- Sc4CSe3 (I4/mmm): PET-OMat-S (machine-learned potential) bulk modulus 83 GPa